r2SCAN gives B9Cd2N9 in P-6 a magnetic moment of 0.00 Bohr magnetons per atom. r2SCAN predicts that RbBaTiTaO6 in P63/mmc has a magnetic moment of 0.00 Bohr magnetons per atom. r2SCAN gives H3NiSr in P63/mmc an incompressibility of 64 GPa. PBEsol gives the (100) surface of Zr3Os2AuSb3 in Imm2 a work function of 4.12 eV. r2SCAN gives Co4HfYb in F-43m a largest site-resolved magnetic moment of 1.46 μB, a μ_0M_s of 0.61 T, a magnitude of the spin polarization at the Fermi level of 61 % and an energy of the lowest non-ferromagnetic order relative to the ferromagnetic state of 58 meV per magnetic atom. r2SCAN+U gives CaVO2 in R-3m a magnetic moment of 0.00 Bohr magnetons per atom. r2SCAN+rVV10 gives BiO6PbYZr(10-14) surface in R3 an E_surf of 1.17 J/m². r2SCAN predicts that Co5Ni7 in Cmmm has a magnetic moment of 1.19 Bohr magnetons per atom. Boltzmann transport at a constant relaxation time (r2SCAN's bands fitted to HSE06's, with spin-orbit coupling) predicts that Bi2Ca7Sn2 in R-3m (temperature: 900, bands: hse06, doping: 19) has a thermoelectric power from the band structure alone for 10¹⁹ electrons/cm³ at 900 K of -453 μV K⁻¹, a conductivity mass of electrons (n = 10¹⁹ cm⁻³, T = 900 K) of 0.92 m0, a Fermi surface complexity factor at an electron concentration of 10¹⁹ cm⁻³ and 900 K of 1.5, a maximum n-type power factor at 900 K (τ = 10 fs) of 24.7 μW/(cm K²), a maximum n-type power factor along the best axis at 900 K (τ = 10 fs) of 36.5 μW/(cm K²) and a peak σS² along the most favorable axis relative to σS² along the least favorable axis at equal n-type doping (900 K) of 26.2. r2SCAN+rVV10 gives Al2InSb3 in Imm2 a magnetic moment of 0.00 Bohr magnetons per atom. HSE06 predicts that scandium tantalate in I-4m2 has a calculated VBM–CBM gap of 4.26 eV. HSE06 predicts that F2K4O2 in Cmmm has a calculated VBM–CBM gap of 2.03 eV.